According to HSE06 hybrid DFT, Ca4TeSF4 in Cmmm, No. 65 (uniaxial [010] strain of +2.4%, laterally clamped) has a calculated direct band gap of 3.555 eV and a median energy of optical excitations of 6.699 eV. According to HSE06+D3, ZrTeSe4 in C2/m, No. 12 (+3% (100) biaxial strain, out-of-plane dimension fixed) has a calculated direct band gap of 0.991 eV, a hole effective mass (harmonic mean over directions) of 0.215 m_e, an E_strained − E_unstrained of 17.51 meV atom⁻¹ and an average of the two in-plane principal stresses (tension taken as positive) of 3.303 GPa. According to DFT (PBEsol), ordered SrCaSi0.5Ge0.5 in Imma, No. 74 (-3% (001) biaxial strain) (remark: doubtful: the gap is so narrow that the bands may be crossed or inverted) has a calculated direct band gap of 0.278 eV. According to rVV10, C7BrF4N in Pna2_1, No. 33 has a calculated direct band gap of 3.108 eV. According to DFT (PBEsol), GaAl4B3As8 in Cm has a calculated direct band gap of 0.442 eV. According to rSCAN, BeCd3S4 in I-42m, No. 121 has a calculated direct band gap of 2.079 eV. According to HSE06 hybrid DFT, Y6WO12 in R-3, No. 148 (at 4 gigapascals) has a calculated direct band gap of 4.522 eV and a median energy of optical excitations of 10.45 eV. At the MGGAC level, AgZnGaSe3 in Cm, No. 8 (under uniaxial strain of +1% in the [010] direction) shows a calculated direct band gap of 1.193 eV. According to DD-r2SCANH, ordered Mg2Si0.75Ge0.25O4 in Pm, No. 6 has a calculated direct band gap of 8.298 eV and a median energy of optical excitations of 16.47 eV. According to HSE06+D3(BJ), GeCl2F2 in Fdd2, No. 43 has a calculated direct band gap of 6.270 eV. According to r2SCAN-L, NaLiGeTeO6 in R3, No. 146 (+1% (0001) biaxial strain) has a calculated direct band gap of 3.642 eV. According to GW (G0W0 from HSE06), Na2Y2SbCl5 in I4/mmm, No. 139 (at 1 gigapascals) has a calculated direct band gap of 1.353 eV. At the HSE06 hybrid DFT level, ZnGa2S2TeSe in P1, No. 1 (under uniaxial strain of +0.8% in the [001] direction) shows a calculated direct band gap of 2.511 eV, a median energy of optical excitations of 6.313 eV, an E_strained − E_unstrained of 0.348 meV atom⁻¹ and a uniaxial stress σ (positive in tension) of 0.615 GPa. According to PBEsol+U, Mg2CdHg3O6 in C2/m has a calculated direct band gap of 1.575 eV. According to HSE06 hybrid DFT, Ti2ZrSnS8 in P2/m, No. 10 has a calculated direct band gap of 1.200 eV. At the HSE06 hybrid DFT level, PbCd2SSe2 in Cm, No. 8 (using the HgCd2SSe2 cell parameters) shows a calculated direct band gap of 2.268 eV and a hole effective mass (harmonic mean over directions) of 0.872 m_e.